First-principles data

Calculations on an isolated Zr adatom on NH-terminated TiN(111) (1 ML NH on the sites of the next N layer) with RPBE (remark: the same calculation in r2SCAN+rVV10 missed its lab check on metal adatoms; the adatom is metastable, as it's lower once it enters or rearranges the surface; it has partly or wholly broken a bond of the surface; an idealized termination) yield an E_ad, free-atom reference (negative for exothermic adsorption) of -6.386 eV.